trigonal LiLuTe2(11-20) (P-3m1), film 6.3 angstroms in thickness | r2SCAN | surface energy γ: 0.71 J m⁻²
orthorhombic Au3Cu13 (Amm2) | SOGGA | electronic density of states near the Fermi level (within about 0.4 eV): 0.294 states/eV per atom
trigonal ZrNi8Zn3 (P3m1), Cd substitutional on Zn (next to 12 Ni, 1 Zn and 3 Zr), 1 of 9 replaced | PBEsol | electronic density of states near the Fermi level (within about 0.4 eV): 1.005 states/eV per atom
Co2AuCu3Sn6 (P312), Ni substituting for Co (next to 2 Cu and 6 Sn), 1 in 6 | WC | electronic density of states near the Fermi level (within about 0.4 eV): 0.518 states/eV per atom